formula, space group, case, theory, average volume per atom [Å³/atom]
Pd2SiGe2, "Cm, no. 8", -, PBEsol, 17
AgRh, "P-3m1, no. 164", -, HSE06, 15
GeScSbSe, "P3m1, no. 156", -, HSE06+D3(BJ), 28
GaIn4PAs4, "R3m, no. 160", (0001) plane strained biaxially by +1.5%, HISS, 27
Ni2TiZrGe4, "P4mm, no. 99", -, r²SCAN, 15
CdInAlSe3Te, P1, -, MACE-MPA-0 (machine-learned potential), 30
Al4AuPt5Ca2, "Cmmm, no. 65", +0.75% axial strain in the [001] direction, r²SCAN, 18
TiSb2Rh9, "P-3m1, no. 164", -, r²SCAN, 15